Calculated properties

formula & system & theory & length of the Y–Cl bond [Å] & minimum Y–O(H2O) bond distance [Å] & maximum Y–O(water) bond length [Å] \\
\hline
YCl(H₂O)₇²⁺ (aq) & dodecahedral, singlet & B3LYP-D4/C-PCM with no outer waters & 2.683 & 2.385 & 2.445 \\